Calculations on monoclinic Co3(BO3)(PO4) (cobalt borate phosphate) (Cm) with r2SCAN+U shifted to the HSE06 gap yield a zero-frequency electronic refractive index of 1.75, a high-frequency dielectric constant ε_∞ of 3.08, a refractive index at a wavelength of 589 nm of 1.78, a Δn (long-wavelength limit) of 0.031, a Δn at 589 nm of 0.034 and an Abbe coefficient of 46.
With r2SCAN shifted to the HSE06 gap, we obtain for monoclinic Al4Si2O8(OH)F3 (Pc) a zero-frequency electronic refractive index of 1.60, a high-frequency dielectric constant ε_∞ of 2.55, a refractive index at a wavelength of 589 nm of 1.61, a Δn (long-wavelength limit) of 0.015, a Δn at 589 nm of 0.015 and an Abbe coefficient of 100.
With r2SCAN shifted to the HSE06 gap, we obtain for LuTiO3Cl (C2/m) a zero-frequency electronic refractive index of 2.04, a high-frequency dielectric constant ε_∞ of 4.16, a refractive index at a wavelength of 589 nm of 2.09, a Δn (long-wavelength limit) of 0.060, a Δn at 589 nm of 0.068 and an Abbe coefficient of 32.
Calculations on triclinic C10H10HgI2N4 (P-1) with r2SCAN+rVV10 shifted to the HSE06 gap yield a zero-frequency electronic refractive index of 2.05, a high-frequency dielectric constant ε_∞ of 4.19, a refractive index at a wavelength of 589 nm of 2.32, a Δn (long-wavelength limit) of 0.585, a Δn at 589 nm of 1.046 and an optical absorption edge at 1 μm⁻¹ (direct transitions only) of 2.44 eV.
Calculations on monoclinic Na2(HPO3F)2·5H2O (C2/c) with r2SCAN+rVV10 shifted to the HSE06 gap yield a zero-frequency electronic refractive index of 1.44, a high-frequency dielectric constant ε_∞ of 2.06, a refractive index at a wavelength of 589 nm of 1.44, a Δn (long-wavelength limit) of 0.036, a Δn at 589 nm of 0.037 and an Abbe coefficient of 90.
With r2SCAN+rVV10 shifted to the HSE06 gap, we obtain for C12H11Cl2HgNOS (P-1) a zero-frequency electronic refractive index of 1.87, a high-frequency dielectric constant ε_∞ of 3.49, a refractive index at a wavelength of 589 nm of 1.93, a Δn (long-wavelength limit) of 0.243, a Δn at 589 nm of 0.281 and an Abbe coefficient of 19.
Calculations on rhombohedral RbRuCl6 (R-3m) with r2SCAN+rVV10 shifted to the HSE06 gap yield a zero-frequency electronic refractive index of 2.35, a high-frequency dielectric constant ε_∞ of 5.50, a refractive index at a wavelength of 589 nm of 3.72, a Δn (long-wavelength limit) of 0.052, a Δn at 589 nm of 0.260 and an optical absorption edge at 1 μm⁻¹ (direct transitions only) of 1.77 eV.
Calculations on orthorhombic Bi2CuScS5 (Cmc21) with r2SCAN shifted to the HSE06 gap with spin–orbit coupling yield a zero-frequency electronic refractive index of 3.10, a high-frequency dielectric constant ε_∞ of 9.59, a refractive index at a wavelength of 589 nm of 3.65, a Δn (long-wavelength limit) of 0.176, a Δn at 589 nm of 0.164 and an optical absorption edge at 1 μm⁻¹ (direct transitions only) of 1.56 eV.
With r2SCAN+rVV10 shifted to the HSE06 gap, we obtain for C29H32N4O4 (I-4) a zero-frequency electronic refractive index of 1.74, a high-frequency dielectric constant ε_∞ of 3.02, a refractive index at a wavelength of 589 nm of 1.79, a Δn (long-wavelength limit) of 0.087, a Δn at 589 nm of 0.100 and an Abbe coefficient of 19.
With r2SCAN shifted to the HSE06 gap, we obtain for rhombohedral Ca3Rh2(SeO3)6 (R-3c) a zero-frequency electronic refractive index of 1.96, a high-frequency dielectric constant ε_∞ of 3.85, a refractive index at a wavelength of 589 nm of 2.01, a Δn (long-wavelength limit) of 0.100, a Δn at 589 nm of 0.106 and an Abbe coefficient of 25.
Calculations on wurtzite aluminum phosphide (P63mc) with r2SCAN shifted to the HSE06 gap yield a zero-frequency electronic refractive index of 2.71, a high-frequency dielectric constant ε_∞ of 7.34, a refractive index at a wavelength of 589 nm of 2.90, a Δn (long-wavelength limit) of 0.047, a Δn at 589 nm of 0.063 and an Abbe coefficient of 13. When AlP (zinc-blende, F-43m) is measured, the electronic permittivity is 7.5. When AlP (zincblende, F-43m) is measured, the refractive index is 3 (298 K).
With r2SCAN shifted to the HSE06 gap, we obtain for triclinic Rb2UO2Cl4·2H2O (P-1) a zero-frequency electronic refractive index of 1.63, a high-frequency dielectric constant ε_∞ of 2.66, a refractive index at a wavelength of 589 nm of 1.66, a Δn (long-wavelength limit) of 0.018, a Δn at 589 nm of 0.029 and an Abbe coefficient of 34.
With r2SCAN shifted to the HSE06 gap, we obtain for Li2Ba2UN4 (C2/m) a zero-frequency electronic refractive index of 2.73, a high-frequency dielectric constant ε_∞ of 7.45, a refractive index at a wavelength of 589 nm of 3.16, a Δn (long-wavelength limit) of 0.178, a Δn at 589 nm of 0.451 and an optical absorption edge at 1 μm⁻¹ (direct transitions only) of 1.97 eV.
Calculations on monoclinic Tl2TmYSe4 (P2/m) with r2SCAN+rVV10 shifted to the HSE06 gap yield a zero-frequency electronic refractive index of 2.71, a high-frequency dielectric constant ε_∞ of 7.37, a refractive index at a wavelength of 589 nm of 2.95, a Δn (long-wavelength limit) of 0.111, a Δn at 589 nm of 0.143 and an optical absorption edge at 1 μm⁻¹ (direct transitions only) of 3.00 eV.
Calculations on Ba2TaVO6 (I4/mmm) with r2SCAN+U shifted to the HSE06 gap yield a zero-frequency electronic refractive index of 2.16, a high-frequency dielectric constant ε_∞ of 4.65, a refractive index at a wavelength of 589 nm of 2.22, a Δn (long-wavelength limit) of 0.033, a Δn at 589 nm of 0.038 and an optical absorption edge at 1 μm⁻¹ (direct transitions only) of 3.89 eV.
Calculations on triclinic ReSi2O3(PO4)3 (P-1) with r2SCAN shifted to the HSE06 gap yield a zero-frequency electronic refractive index of 1.70, a high-frequency dielectric constant ε_∞ of 2.87, a refractive index at a wavelength of 589 nm of 1.73, a Δn (long-wavelength limit) of 0.050, a Δn at 589 nm of 0.052 and an Abbe coefficient of 27.
Calculations on monoclinic AgAuCl6 (C2/m) with r2SCAN+rVV10 shifted to the HSE06 gap yield a zero-frequency electronic refractive index of 2.23, a high-frequency dielectric constant ε_∞ of 4.97, a refractive index at a wavelength of 589 nm of 2.63, a Δn (long-wavelength limit) of 0.543, a Δn at 589 nm of 1.212 and an optical absorption edge at 1 μm⁻¹ (direct transitions only) of 2.42 eV.
Calculations on Cs2PaTeI5 (I4mm) with r2SCAN shifted to the HSE06 gap with spin–orbit coupling yield a zero-frequency electronic refractive index of 2.12, a high-frequency dielectric constant ε_∞ of 4.50, a refractive index at a wavelength of 589 nm of 2.36, a Δn (long-wavelength limit) of 0.129, a Δn at 589 nm of 0.155 and an optical absorption edge at 1 μm⁻¹ (direct transitions only) of 1.96 eV.
Calculations on ZnMnAl4Se8 (P-4) with r2SCAN+rVV10 shifted to the HSE06 gap yield a zero-frequency electronic refractive index of 2.35, a high-frequency dielectric constant ε_∞ of 5.54, a refractive index at a wavelength of 589 nm of 2.46, a Δn (long-wavelength limit) of 0.007, a Δn at 589 nm of 0.007 and an Abbe coefficient of 17.
With r2SCAN+rVV10 shifted to the HSE06 gap, we obtain for triclinic AgMn(IO3)4 (P-1) a zero-frequency electronic refractive index of 2.08, a high-frequency dielectric constant ε_∞ of 4.32, a refractive index at a wavelength of 589 nm of 2.13, a Δn (long-wavelength limit) of 0.112, a Δn at 589 nm of 0.122 and an Abbe coefficient of 26.
With r2SCAN+rVV10 shifted to the HSE06 gap, we obtain for monoclinic Rb3AcBi2Se6 (C2/m) a zero-frequency electronic refractive index of 2.64, a high-frequency dielectric constant ε_∞ of 6.96, a refractive index at a wavelength of 589 nm of 2.95, a Δn (long-wavelength limit) of 0.196, a Δn at 589 nm of 0.303 and an optical absorption edge at 1 μm⁻¹ (direct transitions only) of 3.00 eV.
Calculations on monoclinic C17H12N2O3 (Cc) with r2SCAN+rVV10 shifted to the HSE06 gap yield a zero-frequency electronic refractive index of 1.92, a high-frequency dielectric constant ε_∞ of 3.69, a refractive index at a wavelength of 589 nm of 2.03, a Δn (long-wavelength limit) of 0.598, a Δn at 589 nm of 0.750 and an Abbe coefficient of 9.7.
Calculations on triclinic Mn5(SO4)(OH)8 (P-1) with r2SCAN+U shifted to the HSE06 gap yield a zero-frequency electronic refractive index of 1.67, a high-frequency dielectric constant ε_∞ of 2.78, a refractive index at a wavelength of 589 nm of 1.69, a Δn (long-wavelength limit) of 0.006, a Δn at 589 nm of 0.006 and an Abbe coefficient of 48.
With r2SCAN shifted to the HSE06 gap, we obtain for triclinic BaNbF6 (P-1) a zero-frequency electronic refractive index of 1.59, a high-frequency dielectric constant ε_∞ of 2.51, a refractive index at a wavelength of 589 nm of 1.60, a Δn (long-wavelength limit) of 0.046, a Δn at 589 nm of 0.048 and an optical absorption edge at 1 μm⁻¹ (direct transitions only) of 3.78 eV.